First-principles data

[RPBE//r²SCAN+rVV10] hydroxylated α-cristobalite SiO2(101) (4.9 OH/nm², single silanols), etch step (*O)3Ti(OH) + HF(g) + H2O(g) → (*O)3TiF + H2O(g) + H2O(g) (HF replacing OH, with H2O as the proton's relay; Ti in place of the reacting Si atom), 1.63 nm² surface cell (remark: r2SCAN+rVV10 missed its lab check on barriers; a barrierless path may exist; a higher saddle may lie on the way; the saddle covers only a later part of the step): ΔE‡ relative to the initial state of the path = -0.07 eV, transition-state energy relative to the separated reactants = -0.89 eV, effective barrier (largest energy rise from an earlier to a later state along the pathway, including desorption) = 0.65 eV